First-principles data

crystal  space group  case  theory  remark  limiting overpotential available for splitting neutral water on the most stable crystal face at the HSE06 level [eV]
LiAgAl2Se4  I-4  (101) surface, against: water  band alignment (HSE06, as a correction to r2SCAN+rVV10)  from the mean of two faces 0.5 eV apart  0.67